1. TmMo$_{2}$SbO$_{9}$ in C2/c: r2SCAN formation energy per atom -2.40 eV atom⁻¹
2. SrPd in P63/mmc: r2SCAN Pd–Pd nearest-neighbor distance 2.75 Å, closest Sr–Pd contact distance 3.12 Å
3. Fe$_{5}$Pd$_{6}$Cu in Immm: r2SCAN average Bader charge of Fe 0.62 e, average Bader charge of Pd -0.54 e, average Bader charge of Cu 0.12 e
4. NiRh$_{4}$Zn in C2/m: r2SCAN 3d orbital population per Ni atom (occupied states) 8.8, DOS-weighted average of E − E$_{F}$ over occupied Ni 3d states -1.86 eV, 4d orbital population per Rh atom (occupied states) 8.3, DOS-weighted average of E − E$_{F}$ over occupied Rh 4d states -2.93 eV, 3d orbital population per Zn atom (occupied states) 10, DOS-weighted average of E − E$_{F}$ over occupied Zn 3d states -7.24 eV
5. Ti$_{3}$CBi in Cmcm: r2SCAN Im ε$_{inter}$ at ħω = 3 eV 15, Im ε$_{inter}$ at ħω = 5 eV 12
6. Pd$_{5}$PtGa$_{2}$ in Pbam: r2SCAN unscreened intraband plasma energy 4.40 eV, minimum principal-axis bare plasma energy ħω_p,min 4.22 eV, −ε$_{1}$/ε$_{2}$ at 633 nm 0.00, solar absorptance α$_{s}$ (opaque) 38 %, luminous transmittance of a 10 nm thick film 14 %, bandwidth of hyperbolic dispersion 0.00 eV
7. BiSb$_{3}$Te$_{6}$ in Cm: r2SCAN+rVV10 average atomic basin volume of bismuth from Bader analysis 26.9 Å³, average atomic basin volume of antimony from Bader analysis 25.9 Å³, average atomic basin volume of tellurium from Bader analysis 38.2 Å³
8. TaNbNiPd in P4mm: r2SCAN 4d orbital population per Pd atom (occupied states) 9.1, DOS-weighted average of E − E$_{F}$ over occupied Pd 4d states -3.99 eV
9. In$_{5}$Ga$_{5}$Sn in P$\bar{6}$m2: r2SCAN absorption cross section per particle volume (C$_{abs}$/V) for a small sphere immersed in water, 400 to 700 nm 3.8 μm²/μm³, absorption cross section per particle volume (C$_{abs}$/V) for a small sphere immersed in water, 700 to 1350 nm 1.1 μm²/μm³
10. BaCu2Ga in P63/mmc: r2SCAN calculated electronic band gap 0.00 eV
11. Ba$_{3}$Zn$_{2}$Sn$_{3}$ in Cmcm: r2SCAN formation energy per atom -0.63 eV atom⁻¹
12. NaAlH$_{4}$ in I4$_{1}$/a: r2SCAN shifted to the HSE06 gap ordinary refractive index at 589 nm 1.75, RI at 589 nm (along c) 1.76
13. LiCaTiF$_{6}$ in Cc: r2SCAN+U μ_0M_s 0.10 T
14. MgAl5 in Amm2: r2SCAN resistivity–mean free path product along the worst axis 7.72 ×10⁻¹⁶ Ω m²
15. HfTa5Mn6 in Cmmm: r2SCAN absorption cross section per particle volume (C$_{abs}$/V) for a small sphere immersed in water, 400 to 700 nm 6.8 μm²/μm³, absorption cross section per particle volume (C$_{abs}$/V) for a small sphere immersed in water, 700 to 1350 nm 2.6 μm²/μm³
16. Zr$_{8}$CO$_{3}$ in C2/m: r2SCAN Im ε$_{inter}$ at ħω = 0.5 eV 39, Im ε$_{inter}$ at ħω = 0.75 eV 28, Im ε$_{inter}$ at ħω = 1 eV 27, Im ε$_{inter}$ at ħω = 1.25 eV 25, Im ε$_{inter}$ at ħω = 1.5 eV 22, Im ε$_{inter}$ at ħω = 2 eV 17
17. HfSnGe2O7 in C2: r2SCAN closest Ge–O contact distance 1.75 Å, closest Hf–O contact distance 2.04 Å, closest Sn–O contact distance 2.23 Å
18. BaCaLaBiO$_{6}$ in P$\bar{1}$: HSE06 calculated min. direct gap 3.81 eV, calculated SOC-corrected band gap 3.43 eV, calculated direct band gap with SOC 3.85 eV
19. Ba4MgAu3 in Pmm2: r2SCAN barium 5d density of states at the Fermi energy per eV per barium atom 0.93, gold 5d density of states at the Fermi energy per eV per gold atom 0.037
20. Pa2PuO7 in R-3m: r2SCAN shifted to the HSE06 gap long-wavelength refractive index 2.23, ion-clamped dielectric constant 4.97, n(589 nm) 2.29, long-wavelength Δn 0.064, birefringence Δn at 589 nm 0.069, ν$_{d}$ 26
21. Ag2PdGeSe4 in I-4: r2SCAN+rVV10 plasma frequency 2.62 eV, root-mean-square Fermi velocity 2.99 ×10⁵ m/s, figure of merit ρ$_{0λ}$ 23.8 ×10⁻¹⁶ Ω m², ω$_{p}$,min 2.61 eV, maximum plasma frequency 2.63 eV, resistivity–mean free path product along the best axis 22.9 ×10⁻¹⁶ Ω m²
22. WCo$_{3}$ in I4/mmm: r2SCAN tungsten 5d density of states at the Fermi energy per eV per tungsten atom 0.36, cobalt 3d density of states at the Fermi energy per eV per cobalt atom 0.51
23. Pd2PtAu9 in P4/mmm: r2SCAN N(E$_{F}$) with SOC 0.35 per eV per atom
24. ordered Ba$_{0.25}$Ca$_{0.75}$S in P4/mmm: r2SCAN+rVV10 energy above hull (E$_{hull}$) 92 meV/atom, cohesive energy per atom 5.03 eV atom⁻¹, crystallographic density D$_{x}$ 3.12 g/cm3
25. Ba2TeO5 in C2: r2SCAN shifted to the HSE06 gap long-wavelength refractive index 1.74, ion-clamped dielectric constant 3.02, n(589 nm) 1.76, long-wavelength Δn 0.064, birefringence Δn at 589 nm 0.070, ν$_{d}$ 39
26. SrPd$_{2}$Ge in P6$_{3}$/mmc: r2SCAN Pd NQCC (absolute value) 140 MHz, frequency of the uppermost Pd NQR line 42.0 MHz, EFG tensor eigenvalue V$_{zz}$ for Ge 9.41 ×10²¹ V/m², Ge-site field-gradient asymmetry parameter 0.00, Ge NQCC (absolute value) 44.6 MHz, frequency of the uppermost Ge NQR line 7.43 MHz
27. NiRhSe$_{6}$ in P$\bar{1}$: r2SCAN elastic tensor component C$_{44}$ 12.3 GPa, elastic tensor component C$_{55}$ 22.3 GPa, elastic tensor component C$_{66}$ 49.2 GPa, elastic tensor component C$_{14}$ -0.5 GPa, elastic tensor component C$_{15}$ -9.7 GPa, elastic tensor component C$_{16}$ -1.0 GPa
28. Ba3Pt2Sb4 in C2/m: r2SCAN+rVV10 unscreened intraband plasma energy 1.87 eV, minimum principal-axis bare plasma energy ħω_p,min 1.29 eV, position of the lowest plasmon resonance 11.45 eV, solar absorptance α$_{s}$ (opaque) 57 %, luminous transmittance of a 10 nm thick film 33 %, bandwidth of hyperbolic dispersion 0.00 eV
29. Ti$_{5}$FeNi$_{4}$ in P4/mmm: r2SCAN G 51.4 GPa, Young's modulus 138 GPa, Poisson ratio 0.35, crystallographic density D$_{x}$ 6.59 g/cm3, modulus of hydrostatic compression 149 GPa, universal elastic anisotropy index 0.07
30. ordered Li$_{2}$Sn$_{0.5}$Ge$_{0.5}$O$_{3}$ in C2: r2SCAN average atomic basin volume of lithium from Bader analysis 3.0 Å³, average atomic basin volume of tin from Bader analysis 9.6 Å³, average atomic basin volume of germanium from Bader analysis 6.1 Å³, average atomic basin volume of oxygen from Bader analysis 13.8 Å³
31. La$_{5}$Ir$_{2}$AuIn$_{2}$ in P4/mbm: r2SCAN absorption cross section per particle volume (C$_{abs}$/V) for a small sphere immersed in water, 400 to 700 nm 17 μm²/μm³, absorption cross section per particle volume (C$_{abs}$/V) for a small sphere immersed in water, 700 to 1350 nm 5.4 μm²/μm³
32. C$_{40}$H$_{28}$N$_{2}$NiO$_{6}$ in P$\bar{1}$: r2SCAN+rVV10 300 K effective density of valence-band states N$_{V}$ 1.2e+20 per cm³, energy offset ΔE to the next same-spin valence band 0.28 eV, depth of the opposite-spin valence-band top below the VBM 0.15 eV